Computed values

## cubic MgTiIrIn [F-43m]
hybrid DFT (HSE06) results
calculated band gap: 1.28 eV

## CsNbBr6 [R-3m], on the lattice of CsNbCl6
DD-r2SCANH results
calculated band gap: 2.43 eV

## triclinic In2AlPSb2 [P1]
hybrid DFT (HSE06) results
calculated band gap: 0.97 eV

## cubic Rb2LiAlCl6 [Fm-3m]
hybrid DFT (HSE06) results
calculated band gap: 5.48 eV

## cubic Mg6HfO8 [Fm-3m], on the lattice of Mg6GeO8
hybrid DFT (HSE06) results
calculated band gap: 6.79 eV

## TlSiP [R3m]
hybrid DFT (HSE06) results
calculated band gap: 0.41 eV

## tetragonal Sr2OTe [P4/nmm]
hybrid DFT (HSE06) results
calculated band gap: 2.84 eV

## tetragonal VTaSi [P4/nmm]
DFT-PBEsol results
calculated band gap: 0.00 eV

## trigonal InMnGaF6 [P312], -1.5% biaxial strain in the (0001) plane
PBEsol+DMFT results
calculated band gap: 4.20 eV

## monoclinic SrCa5P3At3 [Cm]
DD-r2SCANH results
calculated band gap: 3.00 eV

## monoclinic RbVBr6 [C2/m]
DD-r2SCANH results
calculated band gap: 1.35 eV

## PtAu [P4/mmm], 3 + 3 superlattice
HSEsol results
calculated band gap: 0.00 eV
measured: Au0.5Pt0.5 (alloy): band gap 0 eV (metallic, no gap)

## trigonal CaYCo2Ge2 [P-3m1]
HSEsol results
calculated band gap: 0.00 eV

## orthorhombic SnSiO4 [Cmmm], -4.5% biaxial strain in the (001) plane, other dimensions held
hybrid DFT (HSE06) results
calculated band gap: 5.47 eV

## CaAuSb [P63mc]
sX-LDA results
calculated band gap: 0.00 eV

## Heusler NbCo2Al [Fm-3m], +3% shear strain between [001] and [110]
PBEsol+DMFT results
calculated band gap: 0.00 eV